Simulation summary

1. FeIr2Zn in R-3m, no. 166, ↑↑↓↓ spin order: HSE06 highest spin magnetic moment among all atomic sites 3.432 μB
2. Sc3RuCo2Ga3 in P-62m, no. 189: MS-B86bl (remark: doubtful) highest spin magnetic moment among all atomic sites 0.708 μB